{"formula": "Hf2FeSi2", "sg": "C2/m, #12", "case": "neutral missing Hf atom (10-fold site), 30-atom supercell", "xc": "DFT-r2SCAN", "average DOS within approximately ±0.4 eV of the Fermi level [states/eV per atom]": 0.552}